Within DFT (PBE), intermetallic AgPt (space group P3m1, No. 156) (2/2 SL) is found to have a density of 15.29 g/cm³, a mean distance to the nearest neighbour of 2.813 Å, a lattice constant a of 2.813 Å, a lattice constant c of 9.601 Å, a mean distance from Ag to its 12 nearest neighbours of 2.864 Å and a mean distance from Pt to its 12 nearest neighbours of 2.848 Å.